Computed values

Zr2GeSiO8 (space group P2/m) was studied in DFT-PBEsol (remark: doubtful: the cell and its end members may not have kept one structure), where its mixing enthalpy with respect to P2/m Ge3SiO8 and P2/m Zr3SiO8 equals 53.85 meV atom⁻¹.
Within rigid-ion Morse (force field), ZrGe2SiO8 (space group Pm) (remark: doubtful: the cell and its end members may not have kept one structure) is found to have a mixing enthalpy with respect to P2/m Ge3SiO8 and P2/m Zr3SiO8 of 38.63 meV atom⁻¹.